Calculated properties

| formula | symmetry | case | functional | remark | result |
|---|---|---|---|---|---|
| zinc metasilicate ilmenite | - | Bi on the Zn site, sublattice concentration 1/8 | r2SCAN meta-GGA | - | lattice constant a 4.782 Å; lattice constant c 14.65 Å; mean distance from the doped site to its 3 nearest neighbours 2.211 Å; change in volume per atom 7.483 % |
| AuAsO3 | C2/m | neutral F interstitial, 30-atom cell, from the pure elements | DFT (PBEsol) | - | defect formation energy -0.35 eV |
| tetragonal Co5Fe2Ti | I4/mmm, No. 139 | (100) facet, 3.9 Å thick | DFT (PBEsol) | doubtful | work function 4.63 eV |
| monoclinic V3Ti2Si4 | P21/c, No. 14 | (100) facet, 12.1 Å thick | WC | - | density of states within about 0.2 eV of the Fermi level 0.566 states/eV per atom |